adsorbate-free Ru(0001) against model SiOCH (methylated a-SiO2, 2.8 Si-bound CH3 and 1.4 OH per square nanometre), initial uptake of tricarbonyl(2,3-dimethylbutadiene)ruthenium after the inhibitor 3-hexyne (100 Pa; a full layer wherever it stays), at 10 Pa precursor; transition-state theory on r2SCAN+rVV10 (no better than guessing on published processes) (remark: this method missed its lab check on sticking probabilities; first steps on ideal surfaces, not a film's selectivity; one patch of a glass that a learned potential made; the limits are for a further step that takes 1 s or no time; the slab may have a lower form; this approach missed its lab check on selectivity; uptake on Ru(0001) is rough; uptake on SiOCH may be too low); lower bound on log10 of the ratio of uptake rates, Ru(0001) to SiOCH, at 250 °C: -9.0; lower bound on log10 of the ratio of uptake rates, Ru(0001) to SiOCH, at 350 °C: -7.6; upper bound on log10 of the uptake-rate ratio, Ru(0001) to SiOCH, at 250 °C: -7.4; upper bound on log10 of the uptake-rate ratio, Ru(0001) to SiOCH, at 350 °C: -5.0
ZnO, H–vacancy complex (H_{i}–Va_{Zn}), charge 0, spin 1/2, about C1 symmetry, nucleus: O with 4 Zn at 1.95 to 1.99 Å, 3.02 Å from the atom with the most spin; r2SCAN on HSE06 geometries (remark: in a test radical the isotropic part was over 25% off the all-electron value); ¹⁷O isotropic hyperfine coupling constant: -4.89 MHz; anisotropic ¹⁷O hyperfine coupling constant b (A∥ = a + 2b): -7.75 MHz